At the r2SCAN meta-GGA level, GeSi₅Ta₂Ti [C2] shows a mean separation ⟨d⟩ between germanium and its 10 closest neighbors of 2.705 angstrom and a mean separation ⟨d⟩ between silicon and its 10 closest neighbors of 2.693 angstrom.